Crystal & Symmetry & System & Method & Result \\
\hline
β-cristobalite-type GeO2 & I-42d, no. 122 & manganese substituting for germanium & the study of a defect (r2SCAN, against HSE06's band edges) & formation energy of the defect with the Fermi level at mid-gap, under growth conditions that favour it 2.15 eV \\
CsNaZr5Ni4Cu2Sn6 & P3m1, no. 156 & - & r2SCAN+rVV10 & magnetization M 0.00 Bohr magnetons per atom \\
MgZr4 & I4/m & - & DFT (r2SCAN) & G 36 GPa; Young's modulus 94 GPa \\
Ge11O16 & P1, no. 1 & - & DFT (r2SCAN) & density 5.52 g/cm^3; E_coh per atom 4.77 eV per atom \\
C11b HfPd2(112) surface & - & - & DFT (r2SCAN) & E_vac − EF 3.99 eV \\
Ga2AlSe3 & P-31m, no. 162 & element: Se & r2SCAN+rVV10 & surface V_Se formation energy 3.43 eV \\
pyrochlore Sn2Ta2O7(210) surface & - & - & r2SCAN+rVV10 & surface formation energy 0.52 J/m² \\
Li2Gd4Bi8O19 & C2, no. 5 & - & DFT (r2SCAN) & maximum magnetic moment on an individual atom 6.86 μ_B; magnetic polarization J 0.00 T; FM stabilisation energy against the most favourable competing order -2 meV per magnetic atom \\